Calculated properties

According to r²SCAN, YNbGe (P4/nmm) has a mean Bader charge (Y) of 1.51 e, a mean Bader charge (Nb) of 0.41 e and a mean Bader charge (Ge) of -1.92 e.
At the r²SCAN level, Ag5Mg3F12 (P-62m) shows a mean Bader charge (Ag) of 0.89 e, a mean Bader charge (Mg) of 1.79 e and a mean Bader charge (F) of -0.82 e.
According to r²SCAN, Pd2PtAg (Cmmm) has a mean Bader charge (Pd) of 0.02 e, a mean Bader charge (Pt) of -0.23 e and a mean Bader charge (Ag) of 0.20 e.
At the r²SCAN level, Ba2MgAu7 (P-4m2) shows a mean Bader charge (Ba) of 1.38 e, a mean Bader charge (Mg) of 1.53 e and a mean Bader charge (Au) of -0.61 e.
According to r²SCAN, La2Mg16Zn (R3m) has a mean Bader charge (La) of 1.14 e and a mean Bader charge (Zn) of -1.76 e.
At the r²SCAN level, Sc2NiPt3 (Cmmm) shows a mean Bader charge (Sc) of 1.65 e, a mean Bader charge (Ni) of -0.06 e and a mean Bader charge (Pt) of -1.08 e.
According to r2SCAN+U, MoP4O12 (C2/c) has a mean Bader charge (Mo) of 2.54 e, a mean Bader charge (P) of 3.87 e and a mean Bader charge (O) of -1.50 e.
According to r²SCAN, Pd4Pt4Zn (I4/mmm) has a mean Bader charge (Pd) of 0.03 e, a mean Bader charge (Pt) of -0.22 e and a mean Bader charge (Zn) of 0.76 e.
According to r²SCAN, HfNb3(PO4)6 (R3) has a mean Bader charge (Hf) of 2.87 e, a mean Bader charge (Nb) of 2.92 e, a mean Bader charge (P) of 3.92 e and a mean Bader charge (O) of -1.47 e.
According to r²SCAN, W2MoAl4Ge2 (C2) has a mean Bader charge (W) of -1.28 e, a mean Bader charge (Mo) of -1.41 e, a mean Bader charge (Al) of 1.43 e and a mean Bader charge (Ge) of -0.87 e.
According to r2SCAN+rVV10, Pr10C4Br15 (P-1) has a mean Bader charge (Pr) of 1.70 e, a mean Bader charge (C) of -1.43 e and a mean Bader charge (Br) of -0.75 e.
According to r²SCAN, Ta2MoSi2 (P4/mbm) has a mean Bader charge (Ta) of 1.02 e, a mean Bader charge (Mo) of 0.04 e and a mean Bader charge (Si) of -1.04 e.
According to r²SCAN, Sc3FeCo2 (P4/mmm) has a mean Bader charge (Sc) of 1.40 e, a mean Bader charge (Fe) of -1.21 e and a mean Bader charge (Co) of -1.50 e.
According to r2SCAN+rVV10, K2S2 (P-62m) has a mean Bader charge (K) of 0.80 e and a mean Bader charge (S) of -0.80 e.
According to r2SCAN+U, USnCl6 (P-31c) has a mean Bader charge (U) of 2.44 e, a mean Bader charge (Sn) of 1.41 e and a mean Bader charge (Cl) of -0.64 e.
According to r²SCAN, Cu2MgMnS4 (I-42m) has a mean Bader charge (Cu) of 0.64 e, a mean Bader charge (Mg) of 1.67 e, a mean Bader charge (Mn) of 1.24 e and a mean Bader charge (S) of -1.05 e.
According to r2SCAN+U, Pb2CrF7 (P21/c) has a mean Bader charge (Pb) of 1.65 e, a mean Bader charge (Cr) of 2.05 e and a mean Bader charge (F) of -0.76 e.
At the r²SCAN level, Y4NSeS2 (P2/m) shows a mean Bader charge (Y) of 1.74 e, a mean Bader charge (N) of -2.10 e, a mean Bader charge (Se) of -1.55 e and a mean Bader charge (S) of -1.65 e.
At the r²SCAN level, Ti9ZnBi2 (P4/mmm) shows a mean Bader charge (Ti) of 0.53 e, a mean Bader charge (Zn) of -1.57 e and a mean Bader charge (Bi) of -1.62 e.
At the r²SCAN level, YbPdPb (P-62m) shows a mean Bader charge (Yb) of 1.39 e, a mean Bader charge (Pd) of -1.01 e and a mean Bader charge (Pb) of -0.38 e.
According to r²SCAN, K3Na2TiF9 (P-3m1) has a mean Bader charge (K) of 0.90 e, a mean Bader charge (Na) of 0.90 e, a mean Bader charge (Ti) of 2.54 e and a mean Bader charge (F) of -0.78 e.
At the r²SCAN level, cadmium chlorapatite (Cd5(PO4)3Cl) shows a mean Bader charge (Cd) of 1.43 e, a mean Bader charge (P) of 3.86 e, a mean Bader charge (O) of -1.51 e and a mean Bader charge (Cl) of -0.61 e.
At the r²SCAN level, ZrRu2 (Fd-3m) shows a mean Bader charge (Zr) of 1.59 e and a mean Bader charge (Ru) of -0.80 e.
At the r²SCAN level, Ba8Al3 (P-1) shows a mean Bader charge (Ba) of 0.84 e and a mean Bader charge (Al) of -2.25 e.
At the r²SCAN level, Zr2Mo (Fd-3m) shows a mean Bader charge (Zr) of 0.83 e and a mean Bader charge (Mo) of -1.67 e.
At the r²SCAN level, Y2MgHfO6 (R3) shows a mean Bader charge (Y) of 2.23 e, a mean Bader charge (Mg) of 1.76 e, a mean Bader charge (Hf) of 2.64 e and a mean Bader charge (O) of -1.48 e.
At the r2SCAN+rVV10 level, RaICl (Pnma) shows a mean Bader charge (Ra) of 1.60 e, a mean Bader charge (I) of -0.76 e and a mean Bader charge (Cl) of -0.84 e.
According to r²SCAN, ZrCrAl6 (P4/mmm) has a mean Bader charge (Zr) of 0.81 e, a mean Bader charge (Cr) of -0.19 e and a mean Bader charge (Al) of -0.10 e.
At the r²SCAN level, BaIr2BP (I4mm) shows a mean Bader charge (Ba) of 1.32 e, a mean Bader charge (Ir) of -0.49 e, a mean Bader charge (B) of -0.05 e and a mean Bader charge (P) of -0.30 e.
According to r²SCAN, CaCoP (P213) has a mean Bader charge (Ca) of 1.37 e, a mean Bader charge (Co) of -0.35 e and a mean Bader charge (P) of -1.02 e.
At the r2SCAN+rVV10 level, Cs3Bi2 (C2/c) shows a mean Bader charge (Cs) of 0.66 e and a mean Bader charge (Bi) of -1.00 e.
At the r²SCAN level, Ca7SnGe2N2 (Cmmm) shows a mean Bader charge (Ca) of 1.35 e, a mean Bader charge (Sn) of -2.46 e, a mean Bader charge (Ge) of -1.44 e and a mean Bader charge (N) of -2.05 e.